First-principles data

Task: estimate the r2SCAN+rVV10 result for the reaction C5H5* + H* → CpH (ligand's removal by adsorbed hydrogen; following CpH → C5H5* + H*) on pristine Ir(111) surface (1.02 nm² surface cell).
Answer: zero-point correction to the activation barrier -0.03 eV and zero-point correction to the reaction energy (to the separated products) 0.06 eV

Q: What does r²SCAN give for a C interstitial in Al3Y (P63/mmc) (remark: not checked against measurements)?
A: The formation energy relative to that of C's most stable site (extreme Al-rich limit, where a native defect costs no energy) is 0.00 eV, the formation energy relative to that of C's most stable site (extreme Y-rich limit, where a native defect costs no energy) is 0.00 eV and the formation energy relative to that of C's most stable site (chemical potentials midway between their two extremes) is 0.00 eV.